Computed values

According to EAM (force field), the Fe-Co-Pd compound FeCo3Pd3 (#160) has an elastic constant C44 of 52.46 GPa, a νH of 0.352, a polycrystalline P-wave velocity of 5.064 km s⁻¹, a polycrystalline transverse sound velocity of 2.420 km s⁻¹ and a Debye temperature (elastic) of 344.6 K. According to PET-OMat-S (machine-learned potential), the Y-Hf-Zn-Al compound Y3HfZn2Al6 (#160) has an elastic constant C44 of 61.79 GPa, a νH of 0.197, a polycrystalline P-wave velocity of 5.587 km s⁻¹, a polycrystalline transverse sound velocity of 3.430 km s⁻¹ and a Debye temperature (elastic) of 420.7 K. According to SevenNet-0 (machine-learned potential), Mg2SrAs2O8 (#148) has an elastic constant C44 of 30.57 GPa, a νH of 0.232, a polycrystalline P-wave velocity of 4.901 km s⁻¹, a polycrystalline transverse sound velocity of 2.895 km s⁻¹ and a Debye temperature (elastic) of 407.5 K. At the PET-OMat-S (machine-learned potential) level, the Hf-Mn compound Hf2Mn (#139) shows an elastic constant C44 of 14.03 GPa, a νH of 0.392, a polycrystalline P-wave velocity of 3.460 km s⁻¹, a polycrystalline transverse sound velocity of 1.461 km s⁻¹ and a Debye temperature (elastic) of 187.8 K. According to MACE-MPA-0 (machine-learned potential), TiAuTl2 (P4/mmm) has an elastic constant C44 of 20.86 GPa, a νH of 0.364, a polycrystalline P-wave velocity of 2.736 km s⁻¹, a polycrystalline transverse sound velocity of 1.265 km s⁻¹ and a Debye temperature (elastic) of 153.3 K. At the PET-MAD-S 1.6+D3(BJ) (machine-learned potential) level, the silver hafnium chloride Ag2HfCl6 (#148) shows an elastic constant C44 of 7.37 GPa, a νH of 0.341, a polycrystalline P-wave velocity of 2.579 km s⁻¹, a polycrystalline transverse sound velocity of 1.268 km s⁻¹ and a Debye temperature (elastic) of 146.5 K. At the PET-OMat-S (machine-learned potential) level, Ba3Mg4La (P4/mmm) shows an elastic constant C44 of 18.19 GPa, a νH of 0.212, a polycrystalline P-wave velocity of 3.123 km s⁻¹, a polycrystalline transverse sound velocity of 1.889 km s⁻¹ and a Debye temperature (elastic) of 183.7 K. At the PET-OMAD-S (machine-learned potential) level, the Zr-Ga-Mg compound ZrGaMg2 (#139) shows an elastic constant C44 of 18.71 GPa and a νH of 0.365. According to SevenNet-0 (machine-learned potential), MgHf4N2Se (#187) has an elastic constant C44 of 36.40 GPa, a νH of 0.335, a polycrystalline P-wave velocity of 4.045 km s⁻¹, a polycrystalline transverse sound velocity of 2.013 km s⁻¹ and a Debye temperature (elastic) of 264.4 K. At the MACE-MPA-0 (machine-learned potential) level, NbSi2O6 (#162) shows an elastic constant C44 of 124.4 GPa, a νH of 0.289, a polycrystalline P-wave velocity of 9.292 km s⁻¹, a polycrystalline transverse sound velocity of 5.061 km s⁻¹ and a Debye temperature (elastic) of 791.2 K. According to DFT (PBEsol), the Sc-Co-Sn compound Sc5Co4Sn (#123) has an elastic constant C44 of 46.76 GPa, a νH of 0.297, a polycrystalline P-wave velocity of 5.482 km s⁻¹, a polycrystalline transverse sound velocity of 2.947 km s⁻¹ and a Debye temperature (elastic) of 388.7 K. At the PET-OMat-S (machine-learned potential) level, the Ni-Rh-Cu compound NiRhCu6 (#123) shows an elastic constant C44 of 92.90 GPa, a νH of 0.364, a polycrystalline P-wave velocity of 4.930 km s⁻¹, a polycrystalline transverse sound velocity of 2.277 km s⁻¹ and a Debye temperature (elastic) of 333.4 K. According to DFT (PBEsol), In6AsN5 (#157) has an elastic constant C44 of 39.09 GPa, a νH of 0.326, a calculated Vickers hardness (empirical relation) of 6.836 GPa, a polycrystalline P-wave velocity of 5.097 km s⁻¹, a polycrystalline transverse sound velocity of 2.590 km s⁻¹ and a Debye temperature (elastic) of 335.5 K. At the MACE-MPA-0 (machine-learned potential) level, the lanthanum chromium copper phosphide La2CrCu3P4 (#115) shows an elastic constant C44 of 50.34 GPa, a νH of 0.312, a polycrystalline P-wave velocity of 4.443 km s⁻¹, a polycrystalline transverse sound velocity of 2.320 km s⁻¹ and a Debye temperature (elastic) of 300.1 K. According to MACE-MPA-0 (machine-learned potential), the strontium bismuth sulfide Sr4Bi2S (#139) has an elastic constant C44 of 3.53 GPa, a νH of 0.321, a polycrystalline P-wave velocity of 2.843 km s⁻¹, a polycrystalline transverse sound velocity of 1.459 km s⁻¹ and a Debye temperature (elastic) of 144.0 K. According to PET-OMat-S (machine-learned potential), PbCu2Hf2SiAs2 (#115) (at the lattice parameters of Hf2Cu2GeSiAs2) has an elastic constant C44 of 56.20 GPa, a νH of 0.319, a polycrystalline P-wave velocity of 4.757 km s⁻¹, a polycrystalline transverse sound velocity of 2.452 km s⁻¹ and a Debye temperature (elastic) of 322.4 K. At the PET-OMat-S (machine-learned potential) level, the Hf-V-Rh compound Hf3VRh4 (#139) shows an elastic constant C44 of 54.87 GPa, a νH of 0.385, a polycrystalline P-wave velocity of 4.402 km s⁻¹, a polycrystalline transverse sound velocity of 1.906 km s⁻¹ and a Debye temperature (elastic) of 251.3 K. At the PET-OMat-S (machine-learned potential) level, the hafnium zirconium cobalt antimonide Hf3Zr3CoSb2 (#189) shows an elastic constant C44 of 72.70 GPa, a νH of 0.281, a polycrystalline P-wave velocity of 4.459 km s⁻¹, a polycrystalline transverse sound velocity of 2.459 km s⁻¹ and a Debye temperature (elastic) of 295.5 K. According to SevenNet-l3i5 (machine-learned potential), SiW2AlC2 (#194) has an elastic constant C44 of 37.99 GPa, a νH of 0.443, a polycrystalline P-wave velocity of 5.560 km s⁻¹, a polycrystalline transverse sound velocity of 1.778 km s⁻¹ and a Debye temperature (elastic) of 264.4 K. At the DFT (PBEsol) level, MnLaSbO6 (#149) shows an elastic constant C44 of 59.26 GPa, a max. atomic spin moment ms of 2.693 μ_B, a MAE per atom (> 0 for easy axis) of 0.001 meV/atom, a magnetocrystalline anisotropy constant K (K > 0 for an easy axis) of 0.012 MJ/m³, an orbital contribution to the magnetic moment of the most magnetic element of -0.022 μ_B and a νH of 0.330. At the SevenNet-0 (machine-learned potential) level, RbGeBi (#186) shows an elastic constant C44 of 7.18 GPa, a νH of 0.292, a polycrystalline P-wave velocity of 2.280 km s⁻¹, a polycrystalline transverse sound velocity of 1.236 km s⁻¹ and a Debye temperature (elastic) of 121.1 K. At the PET-MAD-S 1.6 (machine-learned potential) level, the Pt-Au-Sn compound Pt3AuSn8 (#148) shows an elastic constant C44 of 7.69 GPa, a νH of 0.449, a polycrystalline P-wave velocity of 3.181 km s⁻¹, a polycrystalline transverse sound velocity of 0.970 km s⁻¹ and a Debye temperature (elastic) of 114.5 K. According to MACE-MPA-0 (machine-learned potential), In5PBi2Sb2 (#119) has an elastic constant C44 of 17.42 GPa, a νH of 0.353, a polycrystalline P-wave velocity of 3.125 km s⁻¹, a polycrystalline transverse sound velocity of 1.491 km s⁻¹ and a Debye temperature (elastic) of 152.4 K. According to r2SCAN meta-GGA, the vanadium manganese cobalt silicide V2Mn3CoSi2 (#160) has an elastic constant C44 of 164.7 GPa, a νH of 0.247, a polycrystalline P-wave velocity of 8.238 km s⁻¹, a polycrystalline transverse sound velocity of 4.773 km s⁻¹ and a Debye temperature (elastic) of 710.1 K.